O vacancy close to the In0.5Ga0.5As(110)/Al2O3 interface, 1.1 Å into the amorphous Al2O3 from interface 1, the upper (110) face of In0.5Ga0.5As against Al2O3, total charge +1, reaction: H in the O vacancy → the vacancy + H on a nearby anion by DFT (r2SCAN) (remark: one path at one site in one model; the reactants have a lower arrangement; not checked against measurements) => reaction energy 1.08 eV
a Si dangling bond (backed by two Si and one O) near the interface of HfSiO4 on Si(001), 0.7 Å into the Si from interface 1, the upper (001) face of Si against HfSiO4, total charge 0, reaction: Si• + H2O → Si-OH + H by r²SCAN+rVV10 (remark: one path at one site in one model; the start was held apart, and is no minimum; the released atom ends up bonded, not free; the path dips below its start; not checked against measurements) => reaction energy -0.79 eV
Ge dangling bond with three Ge back-bonds in the near-interface region of Ge(001) covered by HfO2, 0.7 Å into the Ge from interface 2, the lower (001) face of Ge against HfO2, total charge 0, reaction: among the atoms of Ge• + HCl, a step that breaks Ge-Ge, Hf-O and O-H and forms Ge-H and Hf-Cl by LC-ωPBE (remark: one path at one site in one model; an end point may not be fully relaxed; the path dips below its end; the products have a lower arrangement; not checked against measurements) => reaction energy 1.82 eV
O vacancy in the near-interface region of SiO2 on polar-face Al0.25Ga0.75N, 3.0 Å into the amorphous SiO2 from interface 1, the metal face, (0001), of Al0.25Ga0.75N against SiO2, total charge 0, reaction: Si-Si + H2O → Si-OH + H-Si by HISS (remark: one path at one site in one model; the molecule starts bonded to another atom; may include a change elsewhere in the stack; not checked against measurements) => reaction energy 0.70 eV